{"compound": "orthorhombic LiC(112) on top of trigonal Ag2BaS2(0001)", "method": "r²SCAN+rVV10", "work of separation [J/m²]": 0.776, "shortest distance across [Å]": 2.22, "interface dipole [eV]": -0.486}